Calculated properties

Formula  Space group  Theory  Result
trigonal InAl₂As₃  P3m1  rVV10  ρ_calc 4.676 g cm⁻³; average nearest-neighbor distance 2.698 Å; unit cell dimension a 3.885 Å; c-axis lattice parameter 10.70 Å; As-site bond distance averaged over the first neighbor shell 3.248 Å
hexagonal AuNi₃In₂  P6̄m2  GGA-PBEsol  ρ_calc 11.07 g cm⁻³; average nearest-neighbor distance 2.542 Å; unit cell dimension a 4.404 Å; c-axis lattice parameter 5.382 Å; Ni-site bond distance averaged over the first neighbor shell 2.818 Å